Relaxed structures from a DFT study of these cases:
- P on Si's site with added H near the interface of HfO2/SiO2 on Si0.75Ge0.25(001) strained to Si
- P on Si's site near the interface of HfO2/SiO2 on Si0.75Ge0.25(001) strained to Si

They can include metastable forms and reference structures, such as a clean host or a free molecule. Learned potentials proposed many of the starting structures, and made any amorphous part.

A periodic cell (Ge22H5Hf33O130PSi99, charge +2), relaxed in r2SCAN:
290
Lattice="10.8885 0 0 0 10.8885 0 1.0626 -0.3853 38.1647" pbc="T T T"
O 2.907 2.662 0.091
Si 4.096 3.78 0.211
O 8.383 8.035 0.159
Si 9.528 9.19 0.201
Si 1.641 1.663 0.3
Si 2.054 6.971 0.268
Si 4.146 9.291 0.269
Si 7.262 6.89 0.398
Si 7.554 1.717 0.455
Si 9.207 3.478 0.469
Si 0.309 8.051 1.487
Ge 2.886 10.849 1.516
Si 5.737 2.686 1.591
Si 3.121 5.413 1.625
Ge 5.653 8.082 1.637
Si 8.564 10.854 1.62
Ge 8.366 5.289 1.721
Ge 0.125 2.655 1.759
Si 4.364 1.269 2.91
Si 9.882 6.684 2.939
Ge 1.625 4.105 2.982
Si 1.598 9.415 2.954
Ge 7.09 9.514 2.959
Si 6.988 3.983 3.119
Si 4.409 6.686 3.097
Si 9.831 1.185 3.161
Ge 3.005 2.624 4.337
Si 2.993 8.081 4.348
Ge 8.477 8.051 4.33
Si 8.417 2.605 4.411
Si 0.271 5.398 4.42
Si 5.683 10.824 4.358
Si 5.729 5.351 4.509
Si 0.332 10.73 4.451
Si 7.059 1.249 5.735
Si 1.66 6.726 5.732
Si 4.373 9.417 5.742
Si 1.671 1.247 5.783
Si 4.344 3.968 5.774
Si 9.815 3.975 5.758
Si 7.132 6.709 5.807
Si 9.825 9.396 5.757
Si 0.288 2.608 7.138
Ge 5.689 2.569 7.144
Ge 2.992 5.345 7.148
Ge 0.283 8.025 7.144
Si 3.049 10.786 7.133
Ge 8.445 10.776 7.118
Si 8.512 5.355 7.157
Si 5.747 8.069 7.151
Si 9.833 1.24 8.514
Si 1.637 3.951 8.53
Ge 7.088 3.996 8.5
Si 4.392 6.699 8.523
Ge 1.65 9.448 8.531
Si 7.117 9.403 8.537
Si 4.383 1.176 8.57
Si 9.868 6.662 8.579
Si 3.003 2.572 9.855
Ge 8.443 2.577 9.916
Si 5.715 5.338 9.902
Si 8.532 8.086 9.886
Si 11.137 10.769 9.928
Si 0.353 5.313 9.962
Ge 3.028 8.042 9.952
Si 5.777 10.717 9.951
Si 7.167 6.7 11.148
Si 1.666 1.206 11.207
Si 4.389 3.885 11.224
Si 9.844 3.944 11.24
Si 7.11 1.183 11.343
Si 4.43 9.367 11.336
Si 1.692 6.683 11.392
Si 9.849 9.398 11.38
Ge 3.066 -0.084 12.636
Ge 11.145 2.517 12.58
Si 3.125 5.258 12.647
Ge 8.467 5.357 12.576
Si 5.735 2.566 12.661
Ge 5.867 7.944 12.699
Si 11.215 8.041 12.8
Si 8.453 10.752 12.762
P 5.044 5.95 13.822
Ge 1.588 4.008 13.927
Si 6.957 4.115 13.908
Si 9.788 1.24 14.115
Si 4.355 1.317 14.11
Si 9.692 6.741 14.107
Si 1.816 9.387 14.075
Ge 7.029 9.49 14.284
Si 2.684 2.475 15.287
Si 8.609 2.963 15.329
Si 10.899 5.148 15.262
Si 0.615 0.094 15.388
Si 5.199 10.513 15.498
Si 8.225 7.912 15.62
O 1.657 1.292 15.753
O 9.787 4.024 15.775
Si 3.467 8.833 15.794
Si 4.884 6.843 15.861
O 6.693 7.077 16.165
H 0.782 5.753 16.365
O 7.969 2.267 16.65
O 3.041 3.301 16.634
H 5.695 0.075 16.829
O 11.185 10.27 16.822
H 6.869 6.666 17.031
O 4.715 5.827 17.087
O 8.841 8.065 17.117
O 2.572 8.877 17.169
O 6.313 3.832 17.817
Si 1.221 9.453 17.904
Si 7.633 2.89 18.129
O 9.954 5.933 18.109
Si 2.48 3.379 18.166
O 0.94 3.954 18.192
Si 5.112 4.814 18.324
Si 9.743 7.51 18.395
O 11.181 8.233 18.401
O 9.048 3.568 18.585
O 2.583 1.903 18.776
O 3.683 4.259 18.849
Si 10.386 4.505 18.797
O 1.727 10.342 19.126
O 7.115 1.783 19.162
O 5.849 5.686 19.456
O 8.912 7.789 19.766
Si 1.952 0.886 19.864
O 6.543 10.261 20.14
O 11.376 1.509 20.181
O 10.63 4.773 20.346
Si 7.361 0.769 20.42
O 8.984 0.555 20.46
Si 6.316 5.339 20.992
O 2.863 0.719 21.161
O 7.765 4.685 21.209
Si 10.22 1.218 21.253
Si 9.135 8.124 21.364
Hf 5.92 8.99 21.513
O 5.209 4.301 21.593
O 6.324 6.833 21.635
O 10.336 9.08 21.609
O 3.18 5.89 21.789
O 6.969 1.358 21.854
Hf 9.649 4.608 22.013
O 4.074 8.369 21.992
O 9.89 2.58 22.125
O 9.265 6.727 22.231
O 7.812 8.735 22.186
O 1.482 7.841 22.265
O 2.8 3.268 22.376
Si 3.817 4.512 22.365
O 10.767 0.38 22.525
Si 2.942 7.322 22.495
O 5.259 10.45 22.764
Hf 3.126 1.178 23.086
Hf 11.488 9.357 23.248
O 11.237 4.94 23.294
Hf 7.516 6.795 23.484
O 2.477 10.079 23.495
Hf 6.468 0.986 23.766
O 4.857 2.141 23.841
O 1.468 1.911 23.867
O 6.406 5.174 23.92
O 3.753 4.789 24.002
O 8.791 4.967 24.081
Hf 10.328 1.642 24.177
O 8.301 2.088 24.197
O 3.268 7.355 24.173
O 5.809 7.762 24.168
Hf 1.792 3.926 24.333
Hf 4.345 9.325 24.304
O 11.383 7.917 24.765
O 10.579 -0.203 24.902
Hf 10.357 6.118 24.898
O 8.668 7.534 24.957
O 6.164 10.227 25.046
Hf 7.419 3.73 25.127
Hf 4.976 6.061 25.122
O 3.671 0.458 25.258
O 10.94 3.204 25.425
O 1.318 5.582 25.621
O 6.506 1.747 25.79
O 2.667 3.087 26.029
O 5.535 4.155 25.996
Hf 2.069 7.417 26.115
Hf 4.54 2.328 26.167
O 3.651 8.838 26.188
O 6.643 6.322 26.464
O 3.681 6.119 26.65
O 8.547 9.789 26.694
O 9.736 6.064 26.776
Hf 6.729 -0.239 26.931
Hf 10.443 10.492 26.938
O 1.411 0.848 27.018
O 7.946 3.8 27.023
Hf 8.23 7.628 26.963
O 1.182 9.171 27.018
O 9.879 1.534 27.135
Hf 2.951 10.514 27.077
Hf 0.895 2.783 27.298
O 4.717 0.704 27.565
O 6.438 8.803 27.733
Hf 6.427 4.886 27.981
O 4.978 3.276 28.217
O 1.825 6.977 28.204
O 9.857 7.968 28.256
O 7.303 1.079 28.371
O 10.347 3.962 28.359
Hf 8.823 2.537 28.511
O 2.26 3.823 28.454
Hf 3.202 5.599 28.616
O 7.923 6.156 28.688
Hf 9.862 5.886 28.932
O 5.13 6.289 28.981
O 2.694 9.728 29.024
O 10.552 10.394 29.024
Hf 11.614 8.561 29.142
Hf 5.623 1.739 29.393
O 0.893 1.915 29.495
O 7.221 3.471 29.54
Hf 5.724 8.25 29.549
O 5.4 10.432 29.874
O 3.704 1.48 30.036
Hf 2.352 2.968 30.339
O 11.029 6.944 30.28
O 9.24 1.926 30.41
O 2.921 5.099 30.52
O 7.325 8.129 30.545
Hf 10.859 0.535 30.734
Hf 3.565 10.332 30.668
O 9.482 4.685 30.9
O 4.336 8.409 31.01
O 11.727 9.38 31.046
O 5.804 2.514 31.382
Hf 7.879 3.255 31.532
O 1.92 0.854 31.748
O 1.025 3.705 31.764
Si 10.54 4.499 32.1
Si 7.668 8.397 32.102
O 3.458 3.362 32.235
O 7.045 4.939 32.229
Hf 11.122 7.862 32.293
O 9.843 0.124 32.416
O 2.352 7.201 32.414
O 9.132 7.851 32.383
O 7.425 9.959 32.413
Hf 2.472 5.175 32.592
Si 4.797 2.59 32.666
O 7.756 1.712 32.769
O 11.194 5.803 32.781
O 3.189 9.822 32.828
O 6.46 7.6 32.945
Si 8.363 0.25 33.042
O 4.239 1.103 33.04
Si 2.727 0.462 33.128
O 4.696 5.932 33.093
Hf 4.019 7.931 33.109
O 9.75 3.552 33.199
Si 6.344 5.938 33.252
O 5.42 3.298 34
O 11.189 8.687 34.101
O 1.913 0.745 34.458
O 2.416 5.146 34.556
O 8.228 0.03 34.663
O 7.165 5.819 34.663
Si 9.972 3.391 34.854
O 3.392 7.568 34.972
O 11.499 2.845 35.215
O 8.789 2.458 35.413
O 9.629 4.866 35.409
O 9.252 7.426 35.417
O 3.48 2.51 35.496
Si 5.107 2.759 35.518
Si 10.756 8.083 35.52
Si 1.949 1.924 35.575
Si 8.482 6.013 35.602
Si 2.427 6.39 35.581
Si 7.798 1.195 35.689
O 6.187 1.529 35.666
O 11.813 6.918 35.897
O 5.456 3.741 36.784
O 10.829 9.152 36.782
O 1.871 1.216 37.04
O 2.858 5.791 37.044
O 7.886 5.91 37.118
O 8.137 0.699 37.188
H 5.881 9.475 37.239
H 10.785 3.551 37.332
O 4.099 7.804 37.968

A periodic cell (Ge22H5Hf33O130PSi99, charge +2), relaxed in r2SCAN:
290
Lattice="10.8885 0 0 0 10.8885 0 1.0626 -0.3853 38.1647" pbc="T T T"
O 2.896 2.67 0.089
Si 4.085 3.786 0.215
O 8.371 8.043 0.157
Si 9.518 9.196 0.205
Si 1.631 1.67 0.303
Si 2.041 6.978 0.274
Si 4.131 9.299 0.274
Si 7.252 6.897 0.4
Si 7.543 1.724 0.46
Si 9.194 3.485 0.474
Si 0.296 8.056 1.493
Ge 2.873 10.856 1.522
Si 5.724 2.691 1.596
Si 3.108 5.419 1.629
Ge 5.639 8.088 1.637
Si 8.551 10.86 1.625
Ge 8.352 5.296 1.726
Ge 0.112 2.661 1.76
Si 4.349 1.277 2.917
Si 9.866 6.692 2.946
Ge 1.61 4.112 2.985
Si 1.583 9.423 2.96
Ge 7.075 9.521 2.962
Si 6.973 3.99 3.123
Si 4.395 6.694 3.1
Si 9.818 1.193 3.164
Ge 2.988 2.633 4.344
Ge 8.459 8.059 4.337
Si 8.402 2.612 4.415
Si 0.256 5.404 4.425
Si 2.978 8.088 4.352
Si 5.667 10.83 4.364
Si 5.712 5.358 4.513
Si 0.316 10.738 4.457
Si 7.043 1.257 5.739
Si 1.643 6.734 5.737
Si 4.356 9.425 5.748
Si 1.653 1.256 5.79
Si 4.326 3.978 5.779
Si 9.798 3.982 5.764
Si 7.112 6.717 5.815
Si 9.807 9.405 5.762
Si 0.268 2.615 7.147
Ge 5.672 2.578 7.147
Ge 0.265 8.033 7.147
Si 3.031 10.794 7.139
Ge 8.427 10.783 7.125
Ge 2.974 5.354 7.155
Si 8.494 5.362 7.163
Si 5.726 8.076 7.161
Si 9.811 1.247 8.524
Si 1.617 3.963 8.537
Ge 7.067 4.005 8.505
Si 4.366 6.709 8.536
Si 7.1 9.41 8.545
Ge 1.626 9.459 8.535
Si 4.368 1.184 8.573
Si 9.848 6.671 8.583
Si 2.986 2.578 9.856
Ge 8.419 2.583 9.925
Si 5.697 5.349 9.908
Si 8.515 8.093 9.895
Si 11.113 10.773 9.94
Si 0.331 5.326 9.969
Ge 2.997 8.056 9.963
Si 5.76 10.728 9.956
Si 1.651 1.211 11.209
Si 4.368 3.892 11.223
Si 9.821 3.954 11.242
Si 7.149 6.708 11.157
Si 4.412 9.377 11.337
Si 7.093 1.185 11.357
Si 1.647 6.71 11.407
Si 9.825 9.404 11.4
Ge 3.043 -0.081 12.645
Ge 11.125 2.522 12.575
Si 3.099 5.281 12.626
Ge 8.455 5.369 12.588
Si 5.714 2.574 12.666
Ge 5.857 7.977 12.698
Si 11.163 8.048 12.85
Si 8.427 10.751 12.787
P 5.003 5.974 13.783
Ge 1.552 4.043 13.904
Si 6.949 4.111 13.907
Si 9.787 1.242 14.118
Si 4.335 1.324 14.118
Si 1.803 9.397 14.101
Si 9.603 6.762 14.162
Ge 7.027 9.478 14.324
Si 2.664 2.521 15.259
Si 8.611 2.965 15.325
Si 10.863 5.171 15.256
Si 0.628 0.134 15.414
Si 5.177 10.517 15.507
Si 8.036 7.811 15.722
O 1.645 1.364 15.796
O 9.79 4.017 15.786
Si 5.002 6.894 15.808
Si 3.459 8.819 15.814
O 6.591 7.061 16.155
H 0.772 5.753 16.357
O 3.042 3.419 16.609
H 3.927 4.933 16.576
O 7.993 2.259 16.656
H 5.663 0.091 16.838
O 11.206 10.31 16.849
O 4.617 5.57 16.933
O 8.795 8.057 17.142
O 2.551 8.837 17.185
O 6.36 3.789 17.882
Si 1.208 9.442 17.915
Si 7.7 2.85 18.147
O 9.959 5.93 18.13
Si 2.48 3.364 18.171
O 0.97 3.97 18.221
Si 5.175 4.737 18.392
Si 9.7 7.509 18.396
O 11.139 8.245 18.403
O 9.104 3.533 18.609
O 2.594 1.867 18.708
Si 10.405 4.518 18.819
O 3.719 4.21 18.858
O 1.738 10.316 19.144
O 7.167 1.747 19.17
O 5.822 5.731 19.445
Si 1.978 0.873 19.844
O 8.905 7.779 19.794
O 6.581 10.243 20.147
O 11.415 1.524 20.169
Si 7.41 0.741 20.431
O 10.655 4.782 20.366
O 9.033 0.533 20.463
Si 6.331 5.361 20.986
O 2.908 0.744 21.131
Si 10.262 1.22 21.245
O 7.777 4.695 21.166
Si 9.14 8.12 21.379
Hf 5.935 8.992 21.522
O 5.222 4.315 21.57
O 6.338 6.843 21.636
O 10.334 9.082 21.636
O 3.194 5.898 21.783
O 7.017 1.336 21.861
Hf 9.654 4.609 22.018
O 4.086 8.373 21.983
O 9.907 2.578 22.114
O 9.271 6.723 22.248
O 7.821 8.732 22.214
O 1.495 7.847 22.263
O 2.819 3.275 22.363
Si 3.833 4.519 22.358
O 10.826 0.391 22.514
Si 2.955 7.33 22.492
O 5.267 10.46 22.766
Hf 3.15 1.183 23.069
O 11.244 4.935 23.295
Hf 11.505 9.361 23.251
Hf 7.528 6.808 23.502
O 2.498 10.088 23.483
Hf 6.487 0.986 23.77
O 4.875 2.143 23.831
O 1.496 1.918 23.865
O 6.416 5.179 23.914
O 3.768 4.794 23.994
O 8.801 4.97 24.086
Hf 10.351 1.649 24.166
O 8.321 2.095 24.198
O 3.28 7.362 24.17
O 5.817 7.77 24.17
Hf 1.809 3.929 24.332
Hf 4.354 9.336 24.309
O 11.397 7.92 24.767
O 10.587 -0.195 24.896
Hf 10.37 6.12 24.9
O 8.684 7.541 24.966
O 6.181 10.23 25.048
Hf 7.43 3.733 25.128
Hf 4.986 6.064 25.12
O 3.689 0.46 25.258
O 10.957 3.201 25.422
O 1.331 5.584 25.618
O 6.519 1.752 25.788
O 2.683 3.094 26.029
O 5.545 4.158 25.992
Hf 2.08 7.421 26.118
Hf 4.552 2.331 26.169
O 3.66 8.842 26.19
O 6.657 6.325 26.459
O 3.692 6.123 26.649
O 8.56 9.794 26.699
O 9.752 6.068 26.778
Hf 6.742 -0.236 26.935
Hf 10.455 10.5 26.937
O 1.424 0.853 27.015
O 7.956 3.804 27.023
Hf 8.242 7.633 26.971
O 1.191 9.176 27.018
O 9.893 1.54 27.14
Hf 2.962 10.519 27.081
Hf 0.906 2.787 27.299
O 4.73 0.707 27.566
O 6.449 8.807 27.735
Hf 6.437 4.89 27.98
O 4.989 3.278 28.213
O 1.836 6.982 28.204
O 9.865 7.97 28.262
O 7.314 1.084 28.373
O 10.359 3.967 28.359
Hf 8.834 2.543 28.514
O 2.272 3.826 28.454
Hf 3.212 5.602 28.618
O 7.933 6.16 28.687
Hf 9.873 5.888 28.937
O 5.139 6.293 28.98
O 2.704 9.735 29.026
O 10.562 10.398 29.022
Hf 11.623 8.566 29.145
Hf 5.632 1.744 29.395
O 0.902 1.919 29.493
O 7.23 3.476 29.541
Hf 5.729 8.255 29.55
O 5.41 10.438 29.876
O 3.712 1.486 30.034
Hf 2.358 2.972 30.341
O 11.041 6.947 30.281
O 9.249 1.933 30.411
O 2.927 5.104 30.52
O 7.33 8.131 30.546
Hf 10.866 0.538 30.735
Hf 3.574 10.339 30.671
O 9.488 4.692 30.898
O 4.341 8.415 31.011
O 11.731 9.385 31.047
O 5.808 2.522 31.382
Hf 7.885 3.261 31.535
O 1.927 0.859 31.746
O 1.029 3.71 31.763
Si 10.545 4.505 32.1
Si 7.672 8.398 32.103
O 3.461 3.367 32.235
O 7.048 4.944 32.228
Hf 11.127 7.867 32.297
O 9.848 0.128 32.415
O 2.356 7.207 32.415
O 9.136 7.851 32.38
O 7.432 9.961 32.413
Hf 2.476 5.18 32.595
Si 4.801 2.597 32.668
O 7.759 1.714 32.764
O 11.198 5.808 32.782
O 3.193 9.828 32.829
O 6.463 7.603 32.945
Si 8.367 0.253 33.042
O 4.244 1.108 33.037
Si 2.731 0.468 33.129
O 4.698 5.937 33.092
Hf 4.023 7.936 33.114
O 9.75 3.558 33.196
Si 6.346 5.941 33.253
O 5.421 3.306 34.002
O 11.187 8.695 34.103
O 1.914 0.751 34.456
O 2.418 5.152 34.557
O 8.229 0.036 34.663
O 7.165 5.821 34.663
Si 9.971 3.397 34.854
O 3.393 7.572 34.973
O 11.498 2.85 35.211
O 8.787 2.464 35.408
O 9.628 4.872 35.407
O 9.25 7.431 35.415
O 3.478 2.515 35.492
Si 5.106 2.765 35.52
Si 10.753 8.09 35.522
Si 1.948 1.93 35.575
Si 8.481 6.018 35.605
Si 2.426 6.396 35.584
Si 7.796 1.2 35.689
O 6.185 1.535 35.662
O 11.811 6.924 35.892
O 5.451 3.745 36.787
O 10.825 9.156 36.785
O 1.867 1.222 37.039
O 2.851 5.798 37.047
O 7.883 5.913 37.118
O 8.133 0.707 37.188
H 5.864 9.484 37.243
H 10.767 3.556 37.334
O 4.082 7.814 37.972

A periodic cell (Ge22H5Hf33O130PSi99, charge +2), relaxed in r2SCAN:
290
Lattice="10.8885 0 0 0 10.8885 0 1.0626 -0.3853 38.1647" pbc="T T T"
O 2.878 2.678 0.091
Si 4.071 3.791 0.195
O 8.352 8.051 0.153
Si 9.503 9.2 0.18
Si 4.11 9.303 0.237
Si 1.615 1.674 0.287
Si 2.024 6.975 0.253
Si 7.529 1.727 0.436
Si 9.179 3.489 0.444
Si 7.237 6.9 0.375
Si 0.28 8.06 1.471
Ge 2.857 10.857 1.5
Si 5.711 2.697 1.573
Si 3.095 5.423 1.613
Ge 5.619 8.095 1.607
Si 8.538 10.866 1.605
Ge 0.092 2.669 1.745
Ge 8.338 5.297 1.704
Si 4.332 1.282 2.883
Si 9.848 6.698 2.913
Si 1.563 9.428 2.935
Ge 7.054 9.525 2.925
Ge 1.593 4.119 2.956
Si 9.798 1.201 3.144
Si 6.954 3.997 3.098
Si 4.377 6.706 3.075
Ge 2.97 2.635 4.316
Si 2.955 8.094 4.328
Ge 8.437 8.066 4.305
Si 5.646 10.833 4.329
Si 8.379 2.62 4.391
Si 0.234 5.408 4.396
Si 0.295 10.745 4.433
Si 5.694 5.369 4.485
Si 7.016 1.259 5.701
Si 4.303 3.989 5.742
Si 9.777 3.992 5.731
Si 1.615 6.739 5.704
Si 4.333 9.435 5.713
Si 9.78 9.413 5.728
Si 1.63 1.265 5.761
Si 7.091 6.728 5.783
Si 0.246 2.628 7.114
Ge 5.646 2.581 7.106
Ge 2.942 5.354 7.12
Si 8.476 5.373 7.13
Ge 0.232 8.037 7.112
Si 5.701 8.087 7.124
Si 3.007 10.8 7.105
Ge 8.398 10.794 7.092
Ge 7.044 4.008 8.446
Si 4.335 1.199 8.536
Si 9.784 1.263 8.483
Si 1.587 3.972 8.511
Si 4.337 6.713 8.486
Si 7.072 9.42 8.506
Ge 1.596 9.466 8.488
Si 9.828 6.676 8.556
Si 2.952 2.588 9.829
Si 5.67 5.341 9.839
Ge 8.402 2.608 9.883
Ge 2.954 8.046 9.908
Si 8.485 8.103 9.855
Si 5.726 10.738 9.914
Si 11.092 10.787 9.885
Si 0.309 5.335 9.953
Si 7.108 6.701 11.08
Si 1.601 1.23 11.177
Si 4.336 3.918 11.176
Si 9.786 3.978 11.227
Si 7.045 1.228 11.29
Si 4.35 9.388 11.266
Si 9.801 9.425 11.337
Si 1.632 6.712 11.396
Ge 2.988 -0.083 12.595
Ge 11.09 2.542 12.564
Si 5.669 2.602 12.616
Si 3.106 5.288 12.628
Ge 8.41 5.404 12.555
Ge 5.773 7.927 12.592
Si 8.405 -0.101 12.697
Si 11.139 8.081 12.807
P 4.989 5.997 13.838
Ge 1.561 4.035 13.889
Si 6.873 4.162 13.866
Si 4.3 1.317 14.036
Si 9.72 1.256 14.088
Si 9.556 6.83 14.104
Si 1.759 9.414 14.078
Ge 6.878 9.512 14.056
Si 10.839 5.187 15.191
Si 2.645 2.483 15.274
Si 8.554 2.988 15.301
Si 0.551 0.119 15.387
Si 5.154 10.509 15.433
O 1.585 1.335 15.73
O 9.774 4.018 15.686
Si 3.413 8.828 15.785
Si 4.971 6.97 15.898
O 6.513 7.572 15.938
Si 8.095 7.092 16.055
H 0.693 5.783 16.319
H 7.987 5.663 16.422
O 7.978 2.293 16.643
O 3.074 3.282 16.607
H 5.736 0.124 16.706
O 11.143 10.312 16.83
O 4.843 5.865 17.053
O 8.814 7.94 17.236
O 2.51 8.898 17.153
O 6.378 3.842 17.869
Si 1.186 9.499 17.912
Si 7.694 2.902 18.144
Si 2.561 3.399 18.158
O 1.018 3.952 18.194
O 10.1 5.932 18.218
Si 5.201 4.878 18.306
Si 9.765 7.486 18.494
O 11.15 8.31 18.471
O 9.131 3.557 18.569
O 2.677 1.938 18.803
O 3.756 4.31 18.792
Si 10.474 4.473 18.837
O 1.742 10.401 19.104
O 7.203 1.775 19.172
O 5.884 5.719 19.49
Si 2.007 0.922 19.868
O 8.938 7.735 19.869
O 11.44 1.565 20.199
O 6.625 10.248 20.155
Si 7.437 0.761 20.43
O 10.701 4.675 20.4
O 9.061 0.549 20.48
Si 6.351 5.334 21.007
O 2.909 0.71 21.166
O 7.806 4.681 21.22
Si 10.292 1.224 21.267
Si 9.163 8.102 21.445
Hf 5.973 8.972 21.508
O 5.246 4.29 21.607
O 6.365 6.816 21.68
O 10.346 9.08 21.677
O 3.213 5.878 21.8
O 7.031 1.346 21.864
Hf 9.677 4.589 22.04
O 4.129 8.352 22.037
O 9.921 2.56 22.168
O 9.311 6.709 22.313
O 1.528 7.846 22.263
O 7.833 8.715 22.252
O 2.829 3.256 22.38
Si 3.849 4.496 22.372
O 10.869 0.385 22.525
Si 2.979 7.309 22.508
O 5.318 10.424 22.763
Hf 3.158 1.171 23.092
O 11.265 4.929 23.318
Hf 0.648 9.352 23.269
Hf 7.533 6.768 23.526
O 2.53 10.071 23.508
Hf 6.506 0.968 23.767
O 4.894 2.121 23.841
O 1.512 1.905 23.897
O 6.428 5.14 23.943
O 3.78 4.768 24.011
O 8.816 4.938 24.119
Hf 10.365 1.631 24.181
O 8.333 2.062 24.222
O 3.291 7.331 24.188
O 5.834 7.73 24.22
Hf 1.822 3.917 24.348
Hf 4.387 9.3 24.301
O 11.416 7.903 24.773
O 10.601 -0.22 24.903
Hf 10.381 6.107 24.909
O 8.694 7.52 24.988
Hf 7.444 3.703 25.147
Hf 4.995 6.032 25.141
O 6.191 10.21 25.053
O 3.7 0.459 25.275
O 10.964 3.187 25.436
O 1.339 5.568 25.641
O 6.527 1.725 25.805
O 5.558 4.133 26.018
O 2.692 3.082 26.051
Hf 2.094 7.405 26.123
Hf 4.56 2.308 26.177
O 3.671 8.829 26.189
O 6.667 6.298 26.483
O 3.703 6.104 26.668
O 8.567 9.775 26.709
O 9.76 6.046 26.792
Hf 6.751 -0.253 26.936
Hf 10.462 10.477 26.939
O 1.427 0.833 27.023
O 7.965 3.779 27.045
Hf 8.247 7.611 26.981
O 1.199 9.156 27.025
O 9.896 1.517 27.143
Hf 2.972 10.502 27.076
Hf 0.913 2.768 27.302
O 4.736 0.689 27.581
O 6.451 8.788 27.74
Hf 6.443 4.867 27.996
O 4.987 3.263 28.236
O 1.846 6.964 28.217
O 9.873 7.952 28.27
O 7.32 1.058 28.387
O 10.365 3.94 28.372
Hf 8.841 2.517 28.519
O 2.269 3.809 28.469
Hf 3.218 5.582 28.625
O 7.942 6.134 28.705
Hf 9.881 5.866 28.935
O 5.145 6.273 28.996
O 2.71 9.713 29.026
O 10.567 10.379 29.028
Hf 11.631 8.546 29.144
Hf 5.635 1.721 29.398
O 0.905 1.894 29.503
Hf 5.73 8.237 29.549
O 7.233 3.446 29.552
O 5.409 10.414 29.887
O 3.715 1.463 30.048
Hf 2.361 2.949 30.344
O 11.046 6.927 30.288
O 9.253 1.911 30.424
O 2.934 5.084 30.531
O 7.333 8.116 30.543
Hf 10.867 0.518 30.737
Hf 3.571 10.318 30.67
O 9.486 4.671 30.902
O 4.338 8.391 31.016
O 11.741 9.366 31.05
O 5.809 2.498 31.389
Hf 7.886 3.238 31.533
O 1.928 0.839 31.754
O 1.028 3.691 31.766
Si 10.543 4.485 32.098
Si 7.671 8.38 32.099
O 3.456 3.343 32.244
O 7.045 4.924 32.222
Hf 11.125 7.845 32.283
O 9.848 0.103 32.422
O 2.351 7.187 32.418
O 9.133 7.832 32.386
O 7.428 9.941 32.415
Hf 2.472 5.16 32.588
Si 4.799 2.576 32.666
O 7.759 1.695 32.776
O 11.194 5.787 32.787
O 3.197 9.809 32.837
O 6.459 7.584 32.938
Si 8.366 0.232 33.04
Si 2.733 0.448 33.132
O 4.245 1.092 33.058
O 4.694 5.916 33.092
Hf 4.022 7.917 33.102
O 9.746 3.539 33.196
Si 6.341 5.922 33.24
O 5.42 3.295 33.998
O 11.191 8.68 34.093
O 1.911 0.733 34.458
O 2.41 5.132 34.557
O 8.222 0.016 34.664
O 7.161 5.804 34.654
Si 9.963 3.382 34.846
O 3.391 7.556 34.973
O 11.489 2.837 35.209
O 8.781 2.451 35.413
O 9.623 4.857 35.406
O 9.248 7.417 35.409
O 3.471 2.504 35.496
Si 5.098 2.755 35.508
Si 10.752 8.078 35.505
Si 1.94 1.919 35.562
Si 8.477 6.005 35.586
Si 2.42 6.382 35.571
Si 7.786 1.187 35.676
O 6.176 1.525 35.665
O 11.809 6.917 35.899
O 5.44 3.743 36.773
O 10.812 9.154 36.765
O 1.85 1.218 37.032
O 2.841 5.78 37.039
O 7.873 5.908 37.101
O 8.117 0.691 37.18
H 5.835 9.488 37.203
H 10.768 3.567 37.314
O 4.061 7.814 37.954
